DFT results

crystal  case  theory  remark  result
Si(100)-(2×1), with one F on each dimer atom  etch step (*Si)2SiF2 + Cl2(g) → (*Si)SiClF2 + *SiCl (Cl2 breaking the Si-Si back bond; once the site has reacted with 1 F2), 1.18 nm² cell  transition-state theory on RPBE//r²SCAN+rVV10  r2SCAN+rVV10 missed its lab check on barriers; a lower path may exist; for an etchant aimed at that atom, though a free one may go elsewhere  log10 of the rate of passage through the TS in s⁻¹ per free site from the gas-phase reactant at 1 Torr and 25 °C -14.0; log10 of the rate of passage through the TS in s⁻¹ per free site from the gas-phase reactant at 1 Torr and 250 °C -6.9; log10 of the rate of passage through the TS in s⁻¹ per free site from the gas-phase reactant at 1 Torr and 600 °C -3.0
hydroxylated α-Al$_2$O$_3$(0001) slab carrying 15.3 bridging OH groups per square nanometer of surface  N atom (in C4H13AlN; bonded to 3 C and Al) of the adsorbed product of the step O-H* + AlH3(NEtMe2) → O-AlH2(NEtMe2)* + H2, θ = 0.73 nm⁻²  PBEsol ΔSCF on r²SCAN+rVV10 geometries  not checked against measurements; the product may have lower forms  core-level N 1s binding-energy shift (relative to N bonded to 3 C and Al in gaseous AlH3(NEtMe2)) -1.90 eV